Computed values

- Sb2S3 (space group R-3c), at 0.5 GPa: TM strong optical absorption onset E_onset at 10 μm⁻¹ 1.914 eV, R at 589 nm 38.73 %, optical constant n at 589 nm 4.196, 589 nm extinction coefficient 0.631, optical constant n at 193 nm 1.579, 193 nm extinction coefficient 1.606; vs measured: Sb2S3 (amorphous) at ambient pressure: refractive index 2.943 (at 800 nm, ellipsometry)
- rhombohedral Au3Mg4Ge (space group R-3m, rhombohedral): PET-MAD-S 1.6 (machine-learned potential) volume per atom 17.9 A^3/atom
- trigonal Hg2MgTe3 (space group P-3m1, trigonal), at the lattice parameters of CdHg2Te3: PBEsol DOS near E_F (about ±0.2 eV) 0.521 states/eV per atom
- Al5PAs3Sb (space group C222), C2 order with 40% unlike pairs: MACE-MPA-0 (machine-learned potential) (remark: doubtful: a label or description may not fit the structure that was computed) total energy minus that of the Imm2 configuration in which 20% of pairs are unlike 5.098 meV atom⁻¹
- tetragonal Ni6FeW (space group P4/mmm, tetragonal): LDA magnetization M 0.57 Bohr magnetons per atom
- monoclinic Pd5Fe2 (space group C2/c, monoclinic), uniaxial strain ∥ [010]: -0.8%: MACE-MPA-0 (machine-learned potential) energy difference ΔE with respect to the unstrained lattice 0.449 meV atom⁻¹, uniaxial normal stress (compression negative) -1.227 GPa
- orthorhombic CoLi3C4 (space group Immm, orthorhombic): HSE06 magnetization M 0.03 Bohr magnetons per atom
- orthorhombic Tl5Ir2Ba (space group Immm, orthorhombic): MACE-MPA-0 (machine-learned potential) volume per atom 26.9 A^3/atom
- tetragonal niobium disulfide (NbS2) (space group P4_2/mnm, tetragonal): HISS volume per atom 20.0 A^3/atom
- tetragonal Hg3SnSe4 (space group I-42m, tetragonal), uniaxial strain ∥ [100]: +1%: HSE06 lattice parameter c 12.57 Å, crystal density 6.792 g/cm3, nearest-neighbor distance averaged over all atoms 2.715 Å, shortest Sn nearest-neighbour distance 2.881 Å, distance from Sn to its farthest first-shell neighbor 2.881 Å, average transverse strain -0.438 %
- LaCo4B (space group P6/mmm), spins ferromagnetic: r2SCAN (remark: doubtful: it includes the strain energy of another functional's geometry) formation energy per atom -0.12 eV atom⁻¹
- rhombohedral TiSi4C5 (space group R3m, rhombohedral): r2SCAN direction-averaged hole mass m_h (harmonic mean) 0.842 m_0
- monoclinic MoZrSe2Te2 (space group P2/m, monoclinic): HSE06 (remark: doubtful: it includes the strain energy of another functional's geometry) formation energy per atom -0.75 eV atom⁻¹
- Sn4Ge2S3Te3 (space group P3m1): PET-OMat-S (machine-learned potential) lowest zone-centre optic mode frequency (negative when imaginary) -48.48 cm-1
- TaMoCo3Al3 (space group Pmm2): r2SCAN (remark: doubtful) volume per atom 13.6 A^3/atom
- trigonal CrCsS2O8 (space group P-3, trigonal): HSE06 (remark: doubtful) average electron effective mass 6.56 m_0